{"compound": "Cu₂Rh", "space_group": "P3̄m1, trigonal", "system": "(101̄0) surface, top layer half a layer of Rh, then Cu", "method": "DFT-r2SCAN", "surface energy γ [J/m2]": 2.03}
{"compound": "FeGe2", "space_group": "C2/m", "system": "(10-1) surface, ending in Ge over Ge and Fe", "method": "DFT-r2SCAN", "surface energy γ [J/m2]": 1.01}
{"compound": "InAl4Sb5", "space_group": "Imm2", "system": "(010) surface, ending in AlSb over AlSb and InSb", "method": "r2SCAN+rVV10", "surface energy γ [J/m2]": 0.75}
{"compound": "FeMoTa₄", "space_group": "P4/mmm, tetragonal", "system": "(1 0 3) surface, top layer FeMoTa4, then FeMoTa4", "method": "DFT-r2SCAN", "surface energy γ [J/m2]": 2.73}
{"compound": "TlGd", "space_group": "P4/mmm, tetragonal", "system": "(1 0 0) surface, top layer half a layer of Gd, then Tl", "method": "DFT-r2SCAN", "surface energy γ [J/m2]": 1.11}
{"compound": "Tl₂Pd₃S₂", "space_group": "R3̄m, rhombohedral", "system": "(101̄1) surface, top layer half a layer of PdTl, then S", "method": "DFT-r2SCAN", "surface energy γ [J/m2]": 0.76}
{"compound": "type-I clathrate Si", "space_group": "Pm3̄n, cubic", "system": "(2 1 1) surface, top layer half a layer of Si, then half a layer of Si, half a layer of Si and Si", "method": "DFT-r2SCAN", "surface energy γ [J/m2]": 1.18, "experiment": "Si (Fd-3m): surface energy = 1.23 J/m² ({111} implied)"}
{"compound": "KNiGa2(PO4)3·2H2O", "space_group": "C2/c", "system": "(001) surface, ending in O over half a plane of H and OH", "method": "r2SCAN+U", "surface energy γ [J/m2]": 0.94}
{"compound": "Fe2AlO4 spinel", "space_group": "Fd-3m", "system": "(110) surface, ending in half a plane of FeO2 over FeAlO2", "method": "DFT-r2SCAN", "surface energy γ [J/m2]": 1.33}
{"compound": "C2H6K3O8P", "space_group": "P-1", "system": "(100) surface, ending in H over half a plane of O and K", "method": "r2SCAN+rVV10", "surface energy γ [J/m2]": 0.31}
{"compound": "Mo₂MgSi₂", "space_group": "P4/mbm, tetragonal", "system": "(0 0 1) surface, top layer half a layer of MgSi₂, then 2 Mo", "method": "DFT-r2SCAN", "surface energy γ [J/m2]": 2.67}
{"compound": "Mn3B4", "space_group": "Immm", "system": "(001) surface, ending in Mn over B", "method": "DFT-r2SCAN", "surface energy γ [J/m2]": 2.36}
{"compound": "alpha-UO₄H₂", "system": "(1 1 1) surface, top layer H, then O", "method": "r2SCAN+rVV10", "surface energy γ [J/m2]": 0.55}
{"compound": "SnNi₄U", "space_group": "F4̄3m, cubic", "system": "(1 1 0) surface, top layer half a layer of Ni, then UNi₂Sn", "method": "DFT-r2SCAN", "surface energy γ [J/m2]": 1.47}
{"compound": "Ni₅Ge", "space_group": "C2/m, monoclinic", "system": "(0 0 1) surface, top layer half a layer of Ge, then Ni", "method": "DFT-r2SCAN", "surface energy γ [J/m2]": 2.00}
{"compound": "TmNiGa4", "space_group": "Cmcm", "system": "(010) surface, ending in half a plane of Ga over Ga", "method": "DFT-r2SCAN", "surface energy γ [J/m2]": 1.20}
{"compound": "AlPd₃Ca₂", "space_group": "R3̄m, rhombohedral", "system": "(011̄2) surface, top layer half a layer of PdAl, then Ca", "method": "DFT-r2SCAN", "surface energy γ [J/m2]": 1.08}
{"compound": "Fe₂Se₃O₁₂", "space_group": "P2₁/c, monoclinic", "system": "(0 1 0) surface, top layer O (out of Se₂O₃), then 2 O, O, half a layer of Se, O, Se₂O₂ (out of Se₂O₃), O, 2 O, 2 Fe, O, 2 O, O, 2 Fe, 2 O, O, Se₂O₃, O, 2 O, O and 2 Se", "method": "r2SCAN+U", "surface energy γ [J/m2]": 0.64}
{"compound": "AlNaK₂P₂", "space_group": "Ibam, orthorhombic", "system": "(1 0 1) surface, top layer P, then K₂NaAl", "method": "r2SCAN+rVV10", "surface energy γ [J/m2]": 0.60}
{"compound": "Ga₂CuRh", "space_group": "Cmme, orthorhombic", "system": "(0 0 1) surface, top layer half a layer of Ga, then Rh", "method": "DFT-r2SCAN", "surface energy γ [J/m2]": 1.71}
{"compound": "C₁₂H₁₀O₂PbS₂", "space_group": "P2₁/c, monoclinic", "system": "(1 0 1) surface, top layer H, then half a layer of H₄C₂O₂, 2 C and H", "method": "r2SCAN+rVV10", "surface energy γ [J/m2]": 0.23}
{"compound": "CuZr₄O₂", "space_group": "Cmcm, orthorhombic", "system": "(0 0 1) surface, top layer half a layer of Zr, then O", "method": "DFT-r2SCAN", "surface energy γ [J/m2]": 1.63}
{"compound": "FeMnGe", "space_group": "P3̄m1, trigonal", "system": "(101̄0) surface, top layer FeGe, then 2 Mn", "method": "DFT-r2SCAN", "surface energy γ [J/m2]": 1.59}
{"compound": "orthorhombic Sr2Si", "space_group": "Pnma", "system": "(100) surface, ending in Sr over Sr", "method": "DFT-r2SCAN", "surface energy γ [J/m2]": 0.72}